Calculated properties

| formula | theory | remark | energy of adsorption from the free atom (negative for stable adsorption) [eV] |
|---|---|---|---|
| a single Cu adatom on Ta(110) under 1.5% of biaxial tension | RPBE | the same calculation in r2SCAN+rVV10 missed its lab check on metal adatoms | -3.265 |
| a single Mo adatom on one layer of pseudomorphic Co on Cu(111) | r2SCAN+rVV10 | this method missed its lab check on metal adatoms; the added element's arrangement is assumed | -4.114 |